crystal	space group	system	method	result
trigonal Mg₂TiNi₂	P-3m1	-	G0W0 from r²SCAN	lifetime of electrons at 2 eV by G0W0 4.4 fs; inelastic mean free path of electrons at 2 eV by G0W0 1.0 nm; inelastic mean free path of electrons at 5 eV by G0W0 0.9 nm; lifetime of holes at 2 eV by G0W0 4.5 fs; inelastic mean free path of holes at 2 eV by G0W0 0.5 nm
cubic GaSn₃Sb₄	Pm-3m	start: r²SCAN	G0W0 from r²SCAN	lifetime of electrons at 2 eV by G0W0 11.9 fs; inelastic mean free path of electrons at 2 eV by G0W0 13.1 nm; lifetime of holes at 2 eV by G0W0 4.8 fs; inelastic mean free path of holes at 2 eV by G0W0 5.5 nm; inelastic mean free path of electrons at 5 eV by G0W0 3.7 nm
tetragonal Sc₂AsSe	P4/mmm	-	G0W0 from r²SCAN	lifetime of electrons at 2 eV by G0W0 2.6 fs; inelastic mean free path of electrons at 2 eV by G0W0 0.6 nm; inelastic mean free path of electrons at 5 eV by G0W0 0.7 nm; lifetime of holes at 2 eV by G0W0 16.9 fs; inelastic mean free path of holes at 2 eV by G0W0 9.1 nm
cubic Au₃Sn	Pm-3m	-	G0W0 from r²SCAN	lifetime of electrons at 2 eV by G0W0 14.1 fs; inelastic mean free path of electrons at 2 eV by G0W0 17.3 nm; inelastic mean free path of electrons at 5 eV by G0W0 3.6 nm; lifetime of holes at 2 eV by G0W0 14.2 fs; inelastic mean free path of holes at 2 eV by G0W0 5.8 nm
fluorite-type AuGa₂	-	-	G0W0 from r²SCAN	lifetime of electrons at 2 eV by G0W0 17.6 fs; inelastic mean free path of electrons at 2 eV by G0W0 18.5 nm; inelastic mean free path of electrons at 5 eV by G0W0 4.1 nm; lifetime of holes at 2 eV by G0W0 9.4 fs; inelastic mean free path of holes at 2 eV by G0W0 9.4 nm
monoclinic Te₃Se	C2/m	-	G0W0 from r²SCAN	lifetime of electrons at 2 eV by G0W0 5.8 fs; inelastic mean free path of electrons at 2 eV by G0W0 5.4 nm; inelastic mean free path of electrons at 5 eV by G0W0 5.1 nm; lifetime of holes at 2 eV by G0W0 5.4 fs; inelastic mean free path of holes at 2 eV by G0W0 5.5 nm
tetragonal TaMo	P4/nmm	-	G0W0 from r²SCAN	lifetime of electrons at 2 eV by G0W0 14.2 fs; inelastic mean free path of electrons at 2 eV by G0W0 7.1 nm; inelastic mean free path of electrons at 5 eV by G0W0 0.9 nm; lifetime of holes at 2 eV by G0W0 6.2 fs; inelastic mean free path of holes at 2 eV by G0W0 1.9 nm
YTe3	I41/amd	-	G0W0 from r²SCAN	lifetime of electrons at 2 eV by G0W0 17.3 fs; inelastic mean free path of electrons at 2 eV by G0W0 10.8 nm; inelastic mean free path of electrons at 5 eV by G0W0 1.9 nm; lifetime of holes at 2 eV by G0W0 9.1 fs; inelastic mean free path of holes at 2 eV by G0W0 4.0 nm
Hf2CO	P4/mmm	-	G0W0 from r²SCAN	lifetime of electrons at 2 eV by G0W0 6.6 fs; inelastic mean free path of electrons at 2 eV by G0W0 4.6 nm; inelastic mean free path of electrons at 5 eV by G0W0 0.8 nm; lifetime of holes at 2 eV by G0W0 7.2 fs; inelastic mean free path of holes at 2 eV by G0W0 5.1 nm
Te3Se4	R-3m	start: r²SCAN	G0W0 from r²SCAN	lifetime of electrons at 2 eV by G0W0 5.1 fs; inelastic mean free path of electrons at 2 eV by G0W0 4.4 nm; lifetime of holes at 2 eV by G0W0 6.6 fs; inelastic mean free path of holes at 2 eV by G0W0 6.6 nm; inelastic mean free path of electrons at 5 eV by G0W0 5.6 nm
tetragonal Cu₅Zn₄Al	P4/mmm	start: r²SCAN	G0W0 from r²SCAN	lifetime of electrons at 2 eV by G0W0 24.3 fs; inelastic mean free path of electrons at 2 eV by G0W0 22.5 nm; lifetime of holes at 2 eV by G0W0 16.0 fs; inelastic mean free path of holes at 2 eV by G0W0 9.1 nm; inelastic mean free path of electrons at 5 eV by G0W0 5.2 nm
AgAuHg	P3m1	-	G0W0 from r²SCAN	lifetime of electrons at 2 eV by G0W0 16.8 fs; inelastic mean free path of electrons at 2 eV by G0W0 21.6 nm; inelastic mean free path of electrons at 5 eV by G0W0 4.5 nm; lifetime of holes at 2 eV by G0W0 16.2 fs; inelastic mean free path of holes at 2 eV by G0W0 14.9 nm
Hf3Al3C5	P63/mmc	-	G0W0 from r²SCAN	lifetime of electrons at 2 eV by G0W0 14.3 fs; inelastic mean free path of electrons at 2 eV by G0W0 7.9 nm; inelastic mean free path of electrons at 5 eV by G0W0 1.4 nm
rhombohedral HfTiC₂	R-3m	-	G0W0 from r²SCAN	lifetime of electrons at 2 eV by G0W0 18.4 fs; inelastic mean free path of electrons at 2 eV by G0W0 9.2 nm; inelastic mean free path of electrons at 5 eV by G0W0 1.6 nm; lifetime of holes at 2 eV by G0W0 15.5 fs; inelastic mean free path of holes at 2 eV by G0W0 8.4 nm
V5PS3	Cm	start: r²SCAN	G0W0 from r²SCAN	lifetime of electrons at 2 eV by G0W0 4.6 fs; inelastic mean free path of electrons at 2 eV by G0W0 0.5 nm; lifetime of holes at 2 eV by G0W0 4.8 fs; inelastic mean free path of holes at 2 eV by G0W0 0.8 nm; inelastic mean free path of electrons at 5 eV by G0W0 0.4 nm
cubic LiAg₂Sb	Fm-3m	-	G0W0 from r²SCAN	lifetime of electrons at 2 eV by G0W0 11.4 fs; inelastic mean free path of electrons at 2 eV by G0W0 9.0 nm; inelastic mean free path of electrons at 5 eV by G0W0 3.3 nm; lifetime of holes at 2 eV by G0W0 10.7 fs; inelastic mean free path of holes at 2 eV by G0W0 10.0 nm
hexagonal WRe₃C₂	P-6m2	-	G0W0 from r²SCAN	lifetime of electrons at 2 eV by G0W0 12.3 fs; inelastic mean free path of electrons at 2 eV by G0W0 7.9 nm; inelastic mean free path of electrons at 5 eV by G0W0 1.0 nm; lifetime of holes at 2 eV by G0W0 11.5 fs; inelastic mean free path of holes at 2 eV by G0W0 3.4 nm
tetragonal TiV₂Pt	P4₂/mmc	start: r²SCAN	G0W0 from r²SCAN	lifetime of electrons at 2 eV by G0W0 4.1 fs; inelastic mean free path of electrons at 2 eV by G0W0 0.7 nm; lifetime of holes at 2 eV by G0W0 3.6 fs; inelastic mean free path of holes at 2 eV by G0W0 0.8 nm; inelastic mean free path of electrons at 5 eV by G0W0 0.5 nm
tetragonal PtHgZn	I4mm	-	G0W0 from r²SCAN	lifetime of electrons at 2 eV by G0W0 13.1 fs; inelastic mean free path of electrons at 2 eV by G0W0 14.1 nm; inelastic mean free path of electrons at 5 eV by G0W0 3.5 nm; lifetime of holes at 2 eV by G0W0 11.1 fs; inelastic mean free path of holes at 2 eV by G0W0 3.7 nm
tetragonal ScZrN₂	P4/mmm	-	G0W0 from r²SCAN	lifetime of electrons at 2 eV by G0W0 6.5 fs; inelastic mean free path of electrons at 2 eV by G0W0 5.7 nm; inelastic mean free path of electrons at 5 eV by G0W0 1.3 nm; lifetime of holes at 2 eV by G0W0 6.6 fs; inelastic mean free path of holes at 2 eV by G0W0 5.0 nm
indium antimonide-IV	Cmcm	-	G0W0 from r²SCAN	lifetime of electrons at 2 eV by G0W0 13.3 fs; inelastic mean free path of electrons at 2 eV by G0W0 10.2 nm; inelastic mean free path of electrons at 5 eV by G0W0 2.6 nm; lifetime of holes at 2 eV by G0W0 8.5 fs; inelastic mean free path of holes at 2 eV by G0W0 6.8 nm
AgTe2	P-3m1	-	G0W0 from r²SCAN	lifetime of electrons at 2 eV by G0W0 2.9 fs; inelastic mean free path of electrons at 2 eV by G0W0 1.6 nm; inelastic mean free path of electrons at 5 eV by G0W0 2.3 nm; lifetime of holes at 2 eV by G0W0 4.4 fs; inelastic mean free path of holes at 2 eV by G0W0 3.9 nm
orthorhombic Au₈Si₃	Ibam	start: r²SCAN	G0W0 from r²SCAN	lifetime of electrons at 2 eV by G0W0 11.3 fs; inelastic mean free path of electrons at 2 eV by G0W0 6.6 nm; lifetime of holes at 2 eV by G0W0 14.2 fs; inelastic mean free path of holes at 2 eV by G0W0 5.0 nm; inelastic mean free path of electrons at 5 eV by G0W0 1.7 nm
trigonal Po₂Te	P-3m1	-	G0W0 from r²SCAN	lifetime of electrons at 2 eV by G0W0 5.1 fs; inelastic mean free path of electrons at 2 eV by G0W0 6.1 nm; inelastic mean free path of electrons at 5 eV by G0W0 6.3 nm; lifetime of holes at 2 eV by G0W0 6.1 fs; inelastic mean free path of holes at 2 eV by G0W0 8.8 nm
L21 Cu₂HfAl	-	start: r²SCAN	G0W0 from r²SCAN	lifetime of electrons at 2 eV by G0W0 10.7 fs; inelastic mean free path of electrons at 2 eV by G0W0 3.8 nm; lifetime of holes at 2 eV by G0W0 12.8 fs; inelastic mean free path of holes at 2 eV by G0W0 7.4 nm; inelastic mean free path of electrons at 5 eV by G0W0 1.3 nm
ZrTi	P-6m2	start: r²SCAN	G0W0 from r²SCAN	lifetime of electrons at 2 eV by G0W0 3.3 fs; inelastic mean free path of electrons at 2 eV by G0W0 0.8 nm; lifetime of holes at 2 eV by G0W0 2.9 fs; inelastic mean free path of holes at 2 eV by G0W0 0.7 nm; inelastic mean free path of electrons at 5 eV by G0W0 0.2 nm